model 2 of the SiO$_2$/Si(001) interface, Si atom (bonded to 1 F at 1.60 Å, 1 O at 1.64 Å and 2 Si at 2.35 to 2.37 Å; bonded to the added F; 2.7 Å into the Si from the interface) at a regular Si-Si bond with added 2 F (charge 0; 1.1 Å into the Si from the interface) in a stack by PBEsol ΔSCF on HSE06 geometries (remark: atoms' shifts narrowly missed their lab check; one small model of the interface; the frozen core made Si's shifts 12% too large in test molecules) -> core-level Si 2p binding-energy shift (relative to the mean line inside the Si without the defect) 1.79 eV, initial-state part of the Si 2p shift (relative to the mean line inside the Si without the defect) 1.12 eV, final-state (screening) part of the Si 2p shift (relative to the mean line inside the Si without the defect) 0.67 eV